PdBi$_2$ (I4/mmm)
functional: PBE+D3(BJ)
formation energy from the elements: -0.2 eV per atom

villiaumite (NaF)
functional: PET-MAD-S 1.6 (machine-learned potential)
formation energy from the elements: -3.0 eV per atom
experiment: formation enthalpy -576.5 kJ/mol (rocksalt, 298 K)

InAl$_5$AsSb$_5$ (Cm)
functional: TPSS
remark: doubtful: it includes the strain energy of another functional's geometry
formation energy from the elements: -0.2 eV per atom

GaIn$_6$Sb$_7$ (R3m)
functional: DFT (r2SCAN)
remark: doubtful: it includes the strain energy of another functional's geometry
formation energy from the elements: -0.2 eV per atom

Ni$_2$Dy$_3$Li$_2$ (Pbcm)
functional: DFT (PBE)
formation energy from the elements: -0.2 eV per atom

Nb$_4$BCP$_2$ (P$\bar{3}$m1)
functional: SevenNet-0 (machine-learned potential)
formation energy from the elements: -0.9 eV per atom

Pt$_3$Co$_3$Fe$_2$ (P4mm)
functional: DFT (PBEsol)
formation energy from the elements: -0.1 eV per atom

VTl$_3$Li$_2$F$_9$ (Pmc2$_1$)
functional: PBE+U
formation energy from the elements: -2.7 eV per atom

ScNbO4 (P-4m2)
functional: WC
remark: doubtful: it includes the strain energy of another functional's geometry
formation energy from the elements: -3.0 eV per atom

FeCo$_3$Si$_4$ (R3)
functional: MACE-MPA-0 (machine-learned potential)
formation energy from the elements: -0.6 eV per atom

CaInAs (P63/mmc)
functional: DFT (PBE)
remark: doubtful: it includes the strain energy of another functional's geometry
formation energy from the elements: -0.4 eV per atom

CeBC (I4mm)
functional: DFT (PBEsol)
formation energy from the elements: 0.1 eV per atom

rhodplumsite (Pb$_2$Rh$_3$S$_2$)
functional: MACE-MPA-0 (machine-learned potential)
formation energy from the elements: -0.4 eV per atom

SnCrAgS$_4$ (P2/m)
functional: DFT (PBEsol)
formation energy from the elements: -0.4 eV per atom

Fe7Mn (P-6m2)
functional: MACE-MPA-0 (machine-learned potential)
formation energy from the elements: 0.1 eV per atom

eta2-CuAl
functional: revTPSS
remark: doubtful: it includes the strain energy of another functional's geometry
formation energy from the elements: -0.2 eV per atom
experiment: formation enthalpy -9.8 kcal/mol (298 K)

TiSiC$_2$ (R3m)
functional: r2SCAN+D3(BJ)-ATM
formation energy from the elements: -0.2 eV per atom

ZnCdSeTe (P3m1)
functional: DFT (PBE)
formation energy from the elements: -0.5 eV per atom

Zr$_3$HfSi$_4$ (Pm)
functional: DFT (PBE)
formation energy from the elements: -0.9 eV per atom

AlGaAsSb (Pmm2)
functional: DFT (LDA)
formation energy from the elements: -0.3 eV per atom

Nb$_2$CS MAX phase (P6$_3$/mmc)
functional: DFT (PBE)
remark: doubtful: it includes the strain energy of another functional's geometry
formation energy from the elements: -0.9 eV per atom

Sn$_2$Ni$_3$Ag$_3$ (Pm)
functional: DFT (PBEsol)
formation energy from the elements: 0.0 eV per atom

Pb2ZrTiO6 (P4/mmm)
functional: DFT (PBE)
formation energy from the elements: -2.4 eV per atom

WSnS$_2$Se$_2$ (P3m1)
functional: rev-vdW-DF2
formation energy from the elements: -0.3 eV per atom

HfZr2TaS8 (P2/m)
functional: PBE+D3(BJ)
formation energy from the elements: -1.5 eV per atom

TaHgO$_3$ (Pm$\bar{3}$m)
functional: SevenNet-0 (machine-learned potential)
formation energy from the elements: -1.9 eV per atom

In$_4$C$_2$Sn (R3m)
functional: r2SCAN+rVV10
remark: doubtful: it includes the strain energy of another functional's geometry
formation energy from the elements: 0.7 eV per atom

Nb$_4$ZrC$_2$N$_3$ (R$\bar{3}$m)
functional: DFT (PBEsol)
remark: doubtful: it includes the strain energy of another functional's geometry
formation energy from the elements: -1.0 eV per atom

HgMg$_3$F$_8$ (Pmmm)
functional: SevenNet-l3i5+D3(BJ) (machine-learned potential)
formation energy from the elements: -3.0 eV per atom

MgZnAsBr (R3m)
functional: DFT (LDA)
formation energy from the elements: -0.5 eV per atom

L12 MnPt3 (Pm-3m)
functional: PET-OMat-S (machine-learned potential)
formation energy from the elements: -0.4 eV per atom

Ge$_5$SnN$_8$ (Pm)
functional: DFT (PBEsol)
remark: doubtful
formation energy from the elements: -0.1 eV per atom